## gallium mononitride, (F_N–F_N) defect complex, minimum-energy configuration at every charge state
HSE06 results
remark: the pair may not be bound; its two charges lie on unlike sites or axes; not checked against measurements
(+4/+2) charge transition level above the VBM at -1.5% hydrostatic volume change: 1.286 eV
(+4/+2) charge transition level above the VBM at +1.5% hydrostatic volume change: 1.374 eV
ε(+4/+2) − E_VBM at -2% biaxial (001) strain: 1.152 eV
ε(+4/+2) − E_VBM at +2% biaxial (001) strain: 1.344 eV
defect level E(+4/+2) − E_v in the most stable orientation, uniaxially stressed along [100] to -1% strain: 1.248 eV
defect level E(+4/+2) − E_v in the most stable orientation, uniaxially stressed along [100] to +1% strain: 1.286 eV

## amorphous In-Ga-Zn oxide (In:Ga:Zn = 1:1:2), O atom (bonded to 3 In and 1 Zn; 2.79 Å from the defect) at an O vacancy holding two H (charge +2; as one H on metal and a hydroxyl; the missing O was bonded to 3 In and 1 Zn; nearest metals Zn at 1.9 Å, In at 2.0 Å, In at 2.3 Å, In at 2.9 Å and Zn at 3.7 Å)
r²SCAN results
remark: such values missed their lab check; a learned potential made the glass
NQCC C_Q for ¹⁷O: 3.13 MHz
EFG asymmetry parameter η: 0.42

## pristine W(110), dichlorobis(cyclopentadienyl)hafnium adsorbed on a full inhibitor layer of aniline (bound by aniline → C6H6N* + ½ H2; 2.0 per nm²), supercell area of 1.48 nm²
transition-state theory on rev-vdW-DF2//r2SCAN+rVV10 results
remark: not checked against measurements; with estimated vibrations
Arrhenius desorption activation energy of the intact molecule at 250 °C: 0.93 eV
150 °C rate constant for desorption as the intact molecule, as log10(k/s⁻¹): 7.7
250 °C rate constant for desorption as the intact molecule, as log10(k/s⁻¹): 9.8
350 °C rate constant for desorption as the intact molecule, as log10(k/s⁻¹): 11.3

## 2H-tungsten(IV) sulfide, Na_W, chemical potentials referenced to the elemental phases
rev-vdW-DF2 with HSE06 band edges results
remark: not checked against measurements
defect formation energy at mid-gap: 4.62 eV
most stable charge state with the Fermi level at midgap: -1 e

## reaction Al(O2CH)3(g) + e⁻ → Al(O2CH)2(g) + O2CH⁻(g)
CCSD(T)//ωB97X-D3(BJ) results
remark: not checked against measurements
thermochemical reaction threshold ΔE(0 K): 2.58 eV

## the seventh intermediate in the aqueous cleavage of the Si-N bond of Si(NHSiH3)2F-NHSiH3 (a cluster model of silicon nitride) by water (helped by H3PO4), 3 further explicit waters, etchant at 1 mol/L, associative path; at this point: adduct
B3LYP-D4/C-PCM results
distance between the central Si and the leaving N: 2.014 angstrom
new-bond length d(Si–O): 1.683 angstrom
angle subtended at the central atom by the added group and the leaving group: 85 deg

## clean (100) surface of TiN, RuO4 adsorbed on a full inhibitor layer of pivalic acid (bound by tBuCOOH → C5H9O2* + ½ H2; 3.9 per nm²), less one molecule per cell,, supercell area of 1.78 nm²
optB88-vdW//r2SCAN+rVV10 results
remark: not checked against measurements; its electronic state is in doubt
ΔE_ads for the molecularly adsorbed state (negative = stable): -3.98 eV

## oxygen-vacancy–nitrogen complex near the interface of an amorphous HfO2 film on amorphous InGa3Zn2O8, 0.7 Å into the a-InGa3Zn2O8 from interface 1
HSE06 results
remark: one site in one model; a nearby site is lower; a lower state of another sort isn't counted; a lower structure may be missing; includes a wider rearrangement of the stack; not checked against measurements
E_bind of N (isolated-atom reference, positive = stable against loss of the atom), same charge +2 with and without the atom: 3.19 eV
N binding energy with E_F at the valence band edge of a-InGa3Zn2O8 (free-atom reference, positive = bound): 7.67 eV
binding energy E_b referenced to an isolated N atom, positive for a bound state, for the Fermi level at the middle of the amorphous InGa3Zn2O8 band gap: 4.81 eV